First-principles data

* CsKCu2O2 [Amm2]: r2SCAN+rVV10 atomic volume 23.4 Å3/atom
* Hf3V2Si3C [P63/mcm]: r2SCAN+rVV10 atomic volume 14.3 Å3/atom
* La4O5Te [I-4m2]: HSE06 hybrid DFT magnetic moment per atom 0.00 μ_B/atom
* strontium germanate [P6₃/mmc]: r2SCAN, of the electrons alone, at long wavelengths refraction index 1.935, n_max − n_min 0.046
* Ti₂Ir [I4/mmm]: r2SCAN meta-GGA atomic volume 15.2 Å3/atom
* Ti₂Ta₄ZnGe [P4/mmm]: r2SCAN meta-GGA D_calc 11.93 g/cm^3, formation energy with respect to competing phases 103 meV/atom, cohesive energy per atom 6.02 eV atom⁻¹, DOS(E_F) 0.72 per eV per atom
* Li2CdSe2 [R3m]: r2SCAN meta-GGA high-frequency dielectric constant ε_∞ (r2SCAN) 4.90
* Na₂SrGeO₄ [Cmc2₁]: G0W0@r2SCAN (with r2SCAN's spin-orbit coupling added) calculated E_g^dir (G0W0+SOC) 6.18 eV, lowest direct bandgap relative to the fundamental bandgap (one-shot GW with spin-orbit interaction) 0.00 eV
* Be₂PdS₃ [P-4m2]: r2SCAN meta-GGA D_calc 3.85 g/cm^3, formation energy with respect to competing phases 21 meV/atom, cohesive energy per atom 4.38 eV atom⁻¹
* BaBr₂O₄ [C2/m]: HSE06 hybrid DFT calculated energy band gap 3.58 eV
* LiSbS₂ [C2/m]: r2SCAN, of the electrons alone, at long wavelengths n_max − n_min 0.725, refraction index 2.680
* DyCuW2O8 [P-1]: HSE06 hybrid DFT (remark: 4f levels left out) calculated energy band gap 2.50 eV